First-principles data

ZnCuMo2O8 in No. 2 | MS0 (remark: doubtful: it includes the strain energy of another functional's geometry) | mixing energy relative to CuMoO4 and ZnMoO4 in the C2/c structure: 1.659 meV/atom